indium zinc oxide (amorphous, 5 In per 1 Zn), In atom (bonded to 6 O at 2.16 to 2.32 Å), non-defective cell, melt-quench realization 5 by r2SCAN (remark: such values missed their lab check, which had only other elements; a learned potential made the glass; the sign means little, as η is near 1) → quadrupole coupling C_Q of ¹¹⁵In -124 MHz, field-gradient asymmetry η 0.96
indium zinc oxide (amorphous, 2 In per 1 Zn), In atom (bonded to 6 O at 2.13 to 2.26 Å), non-defective cell, melt-quench realization 3 by r2SCAN (remark: such values missed their lab check, which had only other elements; a learned potential made the glass; the sign means little, as η is near 1) → quadrupole coupling C_Q of ¹¹⁵In -90 MHz, field-gradient asymmetry η 0.94
indium gallium oxide (amorphous, 2 In per 1 Ga), In atom (bonded to 7 O; 3.94 Å from the defect) at an O vacancy holding one H (charge +1; as H on metal; the missing O was bonded to 4 In; nearest metals In at 2.0 Å, In at 2.2 Å, In at 2.3 Å, In at 2.6 Å and In at 3.6 Å) by r2SCAN (remark: such values missed their lab check, which had only other elements; a learned potential made the glass; the sign means little, as η is near 1) → quadrupole coupling C_Q of ¹¹⁵In -285 MHz, field-gradient asymmetry η 0.95